formula  case  theory  remark  net Al GPC at 200 °C [atoms/nm²]  net Rh GPC at 200 °C [atoms/nm²]
thermal ALD of RhAl on Al/Rh-terminated RhAl(110) from Rh(acac)(CO)2, then AlH3(N(CH3)3)  doses: 10 Pa for 2 s then 100 Pa for 10 s, with 5 s purges, acac: acetylacetonate  a mean-field microkinetic model on rev-vdW-DF2 (worse than guessing on published processes)  this model missed its lab check; the model has no sink for the precursor's carbon, so any that stays limits growth; saturation is unsure, as dense layers rebuild the surface; by-products leave only because the model's crowding weakens their binding; the cycles deposit an excess of the co-reactant's metal, with solid Al2O3 favoured; the co-reactant alone keeps depositing its own metal  18000  0.13